Computed values

r2SCAN+rVV10 predicts that barium-doped tetragonal Hf₀.₅Zr₀.₅O₂ (space group P42/nmc) with Ba on 3.12% of its cation sites and compensating vacancies on 1.56% of its O sites (epitaxially strained to the (001) plane of the polar phase at -1% biaxial strain, in its own lowest-energy orientation, single Zr₁₆Hf₁₅BaO₆₃ SQS) (remark: the tetragonal cell is distorted, and is tetragonal only on average) has an average in-plane stress (positive = tensile, negative = compressive) of -2.3 GPa.
r2SCAN+rVV10 predicts that monoclinic P21/c Hf₀.₅Zr₀.₅O₂ with uncompensated V_O on 1.56% of the O sites (epitaxially strained to the (111) plane of the polar phase at 0% biaxial strain, in its own lowest-energy orientation, single Hf₁₆Zr₁₆O₆₃ SQS) (remark: the monoclinic phase is strongly distorted) has an average in-plane stress (positive = tensile, negative = compressive) of 3.1 GPa.
r2SCAN+rVV10 gives wurtzite AlN co-doped with Mg (16.7% of cation sites) and Ti (16.7% of cation sites) ((0001) film, +3% epitaxial strain, one Al₃₂Mg₈Ti₈N₄₈ SQS supercell) an average in-plane stress (positive = tensile, negative = compressive) of 9.0 GPa.